* Al2(CN2)3 (#167): DD-r2SCANH calculated E_gap 5.47 eV
* RhIr2In4Ga (#118): PBEsol atomic volume 17.9 Å^3/atom
* (10-11)-oriented Cu3Mg2SbO6 surface (#167): r²SCAN (remark: may be polar) γ_surf 1.36 J m⁻²
* GePoO4 (#88): r²SCAN formation energy per atom -1.45 eV/atom
* LuWB4 (Pbam), temperature: 300: Boltzmann equation in r2SCAN mean κ_lat at T = 300 K obtained by solving the phonon Boltzmann equation with r2SCAN force constants 33.18 W/(m K), minimum over directions of the lattice thermal conductivity κ_l at 300 K from r2SCAN Boltzmann transport 27.31 W/(m K), r2SCAN Boltzmann-transport lattice thermal conductivity anisotropy (highest/lowest direction) at 300 K 1.48, average relative linewidth ⟨Γ/ω⟩ at 300 K from the r2SCAN phonon Boltzmann equation 0.38 %, fractional contribution of intermode tunnelling to κ_ph at T = 300 K from the phonon Boltzmann equation in r2SCAN 0.71 %
* (10-11)-oriented BaAg3AlSi surface (#187): PBEsol γ_surf 0.76 J m⁻²
* CaCu4Au (#65): r²SCAN atomic volume 15.8 Å^3/atom
* SrPbTi2S6 (#11): Meep, on r2SCAN with the gap of HSE06 WGP ER (λ = 248 nm) 42.7 dB, wire-grid transmittance T at λ = 248 nm 41 %
* Hf3O (#167): r²SCAN r2SCAN resistivity of a square wire of width 8 nm at 300 K 49.9 micro-ohm cm
* Sb2OS2 (#62): r2SCAN+rVV10 volumetric mass density 4.80 g/cm^3, signed distance to the hull of all other phases (positive above) 18 meV atom⁻¹, cohesive energy of the solid 3.60 eV/atom; vs measured: Sb2OS2 (kermesite, P-1): density = 4.68 g/cm³ (specific gravity)
* (100)-oriented In3AsTe3 surface (#8): r2SCAN+rVV10 γ_surf 0.51 J m⁻²
* Ti6Ta2O (#139): r²SCAN atomic volume 15.9 Å^3/atom
* NaB12 (Fm-3m): r²SCAN bulk modulus B_0 195 GPa
* PbSnSe2 (#14), temperature: 600, bands: hse06, carriers: electrons, doping: 19: perturbation theory (r2SCAN) ε_∞ (AMSET input) 14.3
* Sc6Fe16Ga7 (#225): r²SCAN maximum atomic magnetic moment μ_max 2.87 μ_B, J_s 1.05 T, modulus of the electron spin polarization P(E_F) 27 %, E(lowest non-FM order) − E(FM) 19 meV per magnetic atom
* LiAlW4Si7N16 (#160): r²SCAN Young's modulus E 183 GPa